Simulation summary

rhombohedral CaReF6 (space group R-3) by HSEsol => lowest optical phonon at the zone centre (negative if imaginary) 35.59 cm⁻¹
BaAsO3 (space group R3m) by r2SCAN+D4 => mean electron mass 0.48 m_e
CsScGeBr6 (space group P312), at 2 GPa by DSH => calculated smallest direct gap 4.699 eV
hexagonal CaPdO3 (space group P6_322) by DFT-LDA => energy of formation -1.8 eV/atom